Computed values

Compound; Case; Method; Remark; Mean initial-state O 1s core-level shift (CLS) in binding energy vs. the same atoms without the defect [eV]
amorphous InGaZnO4; "12 O atoms (those within 4 Å of the defect) at an O vacancy (charge +2; the missing O was bonded to 2 In, 1 Ga and 1 Zn; nearest metals Zn at 2.5 Å, In at 2.5 Å, Ga at 2.7 Å, In at 2.8 Å and Zn at 3.1 Å)"; r²SCAN; "not checked against measurements; a learned potential made the glass; without the cell's charged background, about 0.2 eV higher per unit of positive charge"; 0.06